{"compound": "TiSn2O6", "space_group": "P-31m", "system": "P-31m order with 33% unlike pairs", "method": "rigid-ion Morse (force field)", "remark": "doubtful: a label or description may not fit the structure that was computed", "total energy with respect to the P-31m configuration with 67% unlike-atom pairs [meV per atom]": -62.91}
{"compound": "Pd2AuTe6 (palladium gold telluride)", "space_group": "P-31c, #163", "method": "HSE06", "remark": "doubtful: it includes the strain energy of another functional's geometry", "total energy with respect to the P-31m configuration with 67% unlike-atom pairs [meV per atom]": 4.028}
{"compound": "intermetallic Ba3La6CoCu2", "space_group": "P-31m, #162", "system": "ordering with P-31m symmetry, 33% of pairs unlike", "method": "HSE06", "remark": "doubtful: it includes the strain energy of another functional's geometry", "total energy with respect to the P-31m configuration with 67% unlike-atom pairs [meV per atom]": 9.363}
{"compound": "Mn2GeBr6", "space_group": "P-31c, #163", "method": "revM06", "remark": "doubtful: it includes the strain energy of another functional's geometry", "total energy with respect to the P-31m configuration with 67% unlike-atom pairs [meV per atom]": -1.547}
{"compound": "HfZr2Se6 (hafnium zirconium selenide)", "space_group": "P-31c, #163", "method": "HSE06+D3", "total energy with respect to the P-31m configuration with 67% unlike-atom pairs [meV per atom]": 0.007}
{"compound": "Zr2TiS6 (zirconium titanium sulfide)", "space_group": "P-31m, #162", "system": "ordering with P-31m symmetry, 33% of pairs unlike", "method": "optB88-vdW", "remark": "doubtful: it includes the strain energy of another functional's geometry", "total energy with respect to the P-31m configuration with 67% unlike-atom pairs [meV per atom]": 3.811}
{"compound": "Li2TeCl6", "space_group": "P-31m, #162", "system": "ordering with P-31m symmetry, 33% of pairs unlike", "method": "r2SCAN", "remark": "doubtful: it includes the strain energy of another functional's geometry", "total energy with respect to the P-31m configuration with 67% unlike-atom pairs [meV per atom]": 402.0}
{"compound": "Li2TeF6", "space_group": "P-31c, #163", "method": "WC", "remark": "doubtful: it includes the strain energy of another functional's geometry", "total energy with respect to the P-31m configuration with 67% unlike-atom pairs [meV per atom]": 47.83}
{"compound": "Li2WF6 (lithium tungsten fluoride)", "space_group": "P312, #149", "method": "PET-MAD-S 1.6 (machine-learned potential)", "remark": "doubtful: it relaxed to a cell whose proportions differ from the given one's by over 8%", "total energy with respect to the P-31m configuration with 67% unlike-atom pairs [meV per atom]": 48.10}
{"compound": "Pt2PdSe6 (platinum palladium selenide)", "space_group": "P-31c, #163", "method": "MACE-MPA-0 (machine-learned potential)", "remark": "doubtful: it includes the strain energy of another functional's geometry", "total energy with respect to the P-31m configuration with 67% unlike-atom pairs [meV per atom]": -1.676}
{"compound": "Ca2PbCl6 (calcium lead chloride)", "space_group": "P-31m, #162", "system": "ordering with P-31m symmetry, 33% of pairs unlike", "method": "rev-vdW-DF2", "total energy with respect to the P-31m configuration with 67% unlike-atom pairs [meV per atom]": 3.606}